Calculated properties

- SrIn2Ge2O8 in P-3: rev-vdW-DF2 calculated band gap E_g 2.16 eV